Ba3P3N7 (P2/c), at 600 K; r²SCAN; force from third-order IFCs as % of that from second-order IFCs at classical thermal displacements 18; Γ$_{4ph}$ as a percentage of Γ$_{total}$ for heat-carrying phonons 7; wave-like tunneling share of κ$_L$ in percent 10
CsTi$_2$Cl$_7$ (P2/c), temperature: 600 K; r2SCAN+U+rVV10; force from third-order IFCs as % of that from second-order IFCs at classical thermal displacements 29; Γ$_{4ph}$ as a percentage of Γ$_{total}$ for heat-carrying phonons 23; wave-like tunneling share of κ$_L$ in percent 38
CdSnSbP (Cc), temperature: 300 K; r2SCAN+rVV10; force from third-order IFCs as % of that from second-order IFCs at classical thermal displacements 19; Γ$_{4ph}$ as a percentage of Γ$_{total}$ for heat-carrying phonons 15; wave-like tunneling share of κ$_L$ in percent 1
Nb21S8 (I4/m), at 300 K; r²SCAN; force from third-order IFCs as % of that from second-order IFCs at classical thermal displacements 15; Γ$_{4ph}$ as a percentage of Γ$_{total}$ for heat-carrying phonons 5; wave-like tunneling share of κ$_L$ in percent 3
YCrTiO5 (Pbam), at 300 K; r2SCAN+U; force from third-order IFCs as % of that from second-order IFCs at classical thermal displacements 14; Γ$_{4ph}$ as a percentage of Γ$_{total}$ for heat-carrying phonons 9; wave-like tunneling share of κ$_L$ in percent 13
CaMg$_5$As$_4$ (P$\bar{3}$m1), temperature: 600 K; r²SCAN; force from third-order IFCs as % of that from second-order IFCs at classical thermal displacements 28; Γ$_{4ph}$ as a percentage of Γ$_{total}$ for heat-carrying phonons 24; wave-like tunneling share of κ$_L$ in percent 24
In$_2$CrVO$_6$ (R3), temperature: 300 K; r2SCAN+U; force from third-order IFCs as % of that from second-order IFCs at classical thermal displacements 16; Γ$_{4ph}$ as a percentage of Γ$_{total}$ for heat-carrying phonons 4; wave-like tunneling share of κ$_L$ in percent 3
YbCuW$_2$O$_8$ (P2/c), temperature: 600 K; r²SCAN; force from third-order IFCs as % of that from second-order IFCs at classical thermal displacements 23; Γ$_{4ph}$ as a percentage of Γ$_{total}$ for heat-carrying phonons 15; wave-like tunneling share of κ$_L$ in percent 45
K2NiF4-type Ca$_2$SiO$_4$, temperature: 300 K; r²SCAN; force from third-order IFCs as % of that from second-order IFCs at classical thermal displacements 12; Γ$_{4ph}$ as a percentage of Γ$_{total}$ for heat-carrying phonons 7; wave-like tunneling share of κ$_L$ in percent 3
LaCoB3O7 (Cmme), at 300 K; r2SCAN+U; force from third-order IFCs as % of that from second-order IFCs at classical thermal displacements 11; Γ$_{4ph}$ as a percentage of Γ$_{total}$ for heat-carrying phonons 6; wave-like tunneling share of κ$_L$ in percent 6
Yb(OH)2Cl (P21/m), at 300 K; r2SCAN+rVV10; force from third-order IFCs as % of that from second-order IFCs at classical thermal displacements 18; Γ$_{4ph}$ as a percentage of Γ$_{total}$ for heat-carrying phonons 9; wave-like tunneling share of κ$_L$ in percent 6
Ba$_2$SrTe$_3$ (P$\bar{3}$m1), temperature: 600 K; r2SCAN+rVV10; force from third-order IFCs as % of that from second-order IFCs at classical thermal displacements 28; Γ$_{4ph}$ as a percentage of Γ$_{total}$ for heat-carrying phonons 24; wave-like tunneling share of κ$_L$ in percent 7
EuMg2Bi2 (P-3m1), at 300 K; r2SCAN+rVV10; force from third-order IFCs as % of that from second-order IFCs at classical thermal displacements 21; Γ$_{4ph}$ as a percentage of Γ$_{total}$ for heat-carrying phonons 23; wave-like tunneling share of κ$_L$ in percent 1
Ba3WO6 (R-3), at 600 K; r²SCAN; force from third-order IFCs as % of that from second-order IFCs at classical thermal displacements 24; Γ$_{4ph}$ as a percentage of Γ$_{total}$ for heat-carrying phonons 9; wave-like tunneling share of κ$_L$ in percent 29
NaYO2 (C2/c), at 300 K; r²SCAN; force from third-order IFCs as % of that from second-order IFCs at classical thermal displacements 15; Γ$_{4ph}$ as a percentage of Γ$_{total}$ for heat-carrying phonons 18; wave-like tunneling share of κ$_L$ in percent 9
Ca$_3$SeS$_2$ (P$\bar{3}$m1), temperature: 300 K; r²SCAN; force from third-order IFCs as % of that from second-order IFCs at classical thermal displacements 18; Γ$_{4ph}$ as a percentage of Γ$_{total}$ for heat-carrying phonons 12; wave-like tunneling share of κ$_L$ in percent 2
LaZnAsO (R$\bar{3}$m), temperature: 300 K; r²SCAN; force from third-order IFCs as % of that from second-order IFCs at classical thermal displacements 18; Γ$_{4ph}$ as a percentage of Γ$_{total}$ for heat-carrying phonons 6; wave-like tunneling share of κ$_L$ in percent 2
rutile SnO$_2$ (P4$_2$/mnm), temperature: 300 K; r²SCAN; force from third-order IFCs as % of that from second-order IFCs at classical thermal displacements 13; Γ$_{4ph}$ as a percentage of Γ$_{total}$ for heat-carrying phonons 4; wave-like tunneling share of κ$_L$ in percent 0.00
La2ScAlS6 (P21/c), at 600 K; r²SCAN; force from third-order IFCs as % of that from second-order IFCs at classical thermal displacements 25; Γ$_{4ph}$ as a percentage of Γ$_{total}$ for heat-carrying phonons 12; wave-like tunneling share of κ$_L$ in percent 33
Mg$_2$Ni$_3$O$_8$ (C2/m), temperature: 300 K; r2SCAN+U; force from third-order IFCs as % of that from second-order IFCs at classical thermal displacements 13; Γ$_{4ph}$ as a percentage of Γ$_{total}$ for heat-carrying phonons 5; wave-like tunneling share of κ$_L$ in percent 1
ordered Hg$_{0.5}$Zn$_{0.5}$S (I$\bar{4}$2d), temperature: 300 K; r²SCAN; force from third-order IFCs as % of that from second-order IFCs at classical thermal displacements 24; Γ$_{4ph}$ as a percentage of Γ$_{total}$ for heat-carrying phonons 34; wave-like tunneling share of κ$_L$ in percent 9
NiCr$_2$GeO$_6$ (R3), temperature: 300 K; r2SCAN+U; force from third-order IFCs as % of that from second-order IFCs at classical thermal displacements 13; Γ$_{4ph}$ as a percentage of Γ$_{total}$ for heat-carrying phonons 2; wave-like tunneling share of κ$_L$ in percent 1
Sr3AlSb3 (Cmce), at 600 K; r2SCAN+rVV10; force from third-order IFCs as % of that from second-order IFCs at classical thermal displacements 28; Γ$_{4ph}$ as a percentage of Γ$_{total}$ for heat-carrying phonons 12; wave-like tunneling share of κ$_L$ in percent 23
CuHgInTe$_3$ (Cm), temperature: 300 K; r2SCAN+rVV10; force from third-order IFCs as % of that from second-order IFCs at classical thermal displacements 24; Γ$_{4ph}$ as a percentage of Γ$_{total}$ for heat-carrying phonons 29; wave-like tunneling share of κ$_L$ in percent 4